Simulation summary

compound & theory & log10 of the specific contact resistivity in Ω·cm² \\
\hline
P-on-Ge substitutional defect in the amorphous Ti$_{0.62}$(Si,Ge)0.38 overlayer on Si$_{0.5}$Ge$_{0.5}$ (contact sample 4, site 6, neighbouring atoms: 7 Ti and 2 Si) & a tunnelling model on HSE06 + spin-orbit coupling & -8.68 \\
Si-site P at the junction of amorphous Ni$_{0.50}$Si$_{0.50}$ with Si (sample no. 2, layer 1, site no. 3, local environment: 2 Ni, 2 Si) & a tunnelling model on HSE06 + spin-orbit coupling & -8.96 \\
sample 14 of the contact of amorphous Ti$_{0.50}$Si$_{0.50}$ on silicon with Si replaced by B at plane 2, site 1 (4 Si neighbours) & a tunnelling model on HSE06 + spin-orbit coupling & -8.65 \\
Si$_{0.5}$Ge$_{0.5}$ contacted by amorphous Ti$_{0.50}$(Si,Ge)0.50 (sample 10) with Ga in place of Ge at site 3 of plane 3 (neighboring atoms: 2 Ge, 2 Si) & a tunnelling model on r2SCAN (VASP, relaxed) & -9.17 \\
As for Si in plane 2 (site 1, with 4 Si as neighbours) at a contact of amorphous Ti0.50Si0.50 on Si, sample 1 & a tunnelling model on HSE06 + spin-orbit coupling & -9.34 \\